Calculated properties

[r2SCAN+rVV10, for the best-conducting or the mean polarisation] ZrTiRh (#107): energy of the first plasmon for the polarisation of highest conductivity or averaged over polarisations = 10.10 eV
[r2SCAN, for the best-conducting or the mean polarisation] Lu2NiPd (P4/mmm), wavelength: 633, thickness: 10 (remark: above a zero of ε1 at 2.62 eV that is too damped to count): energy of the first plasmon for the polarisation of highest conductivity or averaged over polarisations = 12.55 eV
[PBEsol, for the best-conducting or the mean polarisation] ThAsSe (#129), wavelength: 555, thickness: 200 (remark: above a zero of ε1 at 1.83 eV that is too damped to count): energy of the first plasmon for the polarisation of highest conductivity or averaged over polarisations = 17.04 eV
[r2SCAN, for the best-conducting or the mean polarisation] NbSeS (Cm) (remark: above a zero of ε1 at 2.58 eV that is too damped to count): energy of the first plasmon for the polarisation of highest conductivity or averaged over polarisations = 21.04 eV
[PBEsol, for the best-conducting or the mean polarisation] LiMgAg (#107), wavelength: 350, thickness: 10: energy of the first plasmon for the polarisation of highest conductivity or averaged over polarisations = 8.34 eV
[r2SCAN, for the best-conducting or the mean polarisation] Li2PtCd (#216) (remark: above a zero of ε1 at 0.89 eV that is too damped to count): energy of the first plasmon for the polarisation of highest conductivity or averaged over polarisations = 6.91 eV
[r2SCAN, for the best-conducting or the mean polarisation] ScNi4B (#191): energy of the first plasmon for the polarisation of highest conductivity or averaged over polarisations = 14.52 eV
[r2SCAN+rVV10, for the best-conducting or the mean polarisation] BaTl4Pb4 (#139): energy of the first plasmon for the polarisation of highest conductivity or averaged over polarisations = 10.64 eV
[r2SCAN, for the best-conducting or the mean polarisation] KRh2As2 (#139): energy of the first plasmon for the polarisation of highest conductivity or averaged over polarisations = 11.67 eV
[r2SCAN+rVV10, for the best-conducting or the mean polarisation] LiCuTe2 (#25): energy of the first plasmon for the polarisation of highest conductivity or averaged over polarisations = 16.16 eV
[r2SCAN, for the best-conducting or the mean polarisation] CaZn3Ga2 (P6/mmm): energy of the first plasmon for the polarisation of highest conductivity or averaged over polarisations = 12.50 eV
[r2SCAN, for the best-conducting or the mean polarisation] Na5Hg3 (P63/mcm): energy of the first plasmon for the polarisation of highest conductivity or averaged over polarisations = 7.13 eV
[r2SCAN, for the best-conducting or the mean polarisation] NbFeSi (#62) (remark: above a zero of ε1 at 0.44 eV that is too damped to count): energy of the first plasmon for the polarisation of highest conductivity or averaged over polarisations = 20.78 eV
[r2SCAN+rVV10, for the best-conducting or the mean polarisation] LiC8 (R3m): energy of the first plasmon for the polarisation of highest conductivity or averaged over polarisations = 2.41 eV
[r2SCAN, for the best-conducting or the mean polarisation] PdGaAl (#62): energy of the first plasmon for the polarisation of highest conductivity or averaged over polarisations = 16.47 eV
[r2SCAN, for the best-conducting or the mean polarisation] Ba6Ge (#162) (remark: above a zero of ε1 at 0.82 eV that is too damped to count): energy of the first plasmon for the polarisation of highest conductivity or averaged over polarisations = 7.15 eV
[r2SCAN, for the best-conducting or the mean polarisation] Y2MgRu2 (#71) (remark: above a zero of ε1 at 2.20 eV that is too damped to count): energy of the first plasmon for the polarisation of highest conductivity or averaged over polarisations = 12.79 eV
[PBEsol, for the best-conducting or the mean polarisation] Ca2N (dicalcium nitride) (#166), wavelength: 1550, thickness: 10: energy of the first plasmon for the polarisation of highest conductivity or averaged over polarisations = 1.28 eV, photon energy at which the imaginary part of the interband dielectric function reaches 1 (highest-conductivity polarization or polarization average) = 1.58 eV
[r2SCAN, for the best-conducting or the mean polarisation] RuOsAl2 (Fm-3m): energy of the first plasmon for the polarisation of highest conductivity or averaged over polarisations = 2.28 eV
[r2SCAN, for the best-conducting or the mean polarisation] Y2Se (#164): energy of the first plasmon for the polarisation of highest conductivity or averaged over polarisations = 11.81 eV
[r2SCAN+rVV10, for the best-conducting or the mean polarisation] Zr2Bi (#139): energy of the first plasmon for the polarisation of highest conductivity or averaged over polarisations = 17.01 eV
[r2SCAN+rVV10, for the best-conducting or the mean polarisation] Li2Mg4Hf9N14 (#164): energy of the first plasmon for the polarisation of highest conductivity or averaged over polarisations = 1.91 eV
[r2SCAN, for the best-conducting or the mean polarisation] AcAlI (#164): energy of the first plasmon for the polarisation of highest conductivity or averaged over polarisations = 11.28 eV
[r2SCAN, for the best-conducting or the mean polarisation] SrTaN2 (#166) (remark: above a zero of ε1 at 1.88 eV that is too damped to count): energy of the first plasmon for the polarisation of highest conductivity or averaged over polarisations = 13.88 eV